VW₂CN₂ (P3m1, #156) by PBEsol -> density 13.12 g/cc, mean nearest-neighbour (NN) spacing 2.133 angstrom, lattice constant a 2.844 angstrom, lattice parameter c 8.289 angstrom, V-site bond length averaged over the 6 nearest neighbours 2.119 angstrom